Calculated properties

tetragonal Sr2FeO3Cl (P4/nmm) / DFT-PBE / formation energy per atom -2.29 eV atom⁻¹
monoclinic CuMnF4 (C2/m) / r²SCAN+rVV10 / formation energy per atom -2.40 eV atom⁻¹
monoclinic NaLiNi2F6 (Pc) / DFT (r2SCAN) / formation energy per atom -2.57 eV atom⁻¹
Ag2CrF6 (P1) / r²SCAN+U / formation energy per atom -2.04 eV atom⁻¹
cubic La4Ge3 (I-43d) / DFT-PBE / formation energy per atom -0.83 eV atom⁻¹
monoclinic KGeCl3 (potassium germanium chloride) (P2_1/m) / DFT (r2SCAN) / formation energy per atom -1.49 eV atom⁻¹
Mn5O6 (C2/m) / DFT (r2SCAN) / formation energy per atom -1.93 eV atom⁻¹
YSc2Hf6 (C2/m), no spin / DFT (r2SCAN) / formation energy per atom 0.06 eV atom⁻¹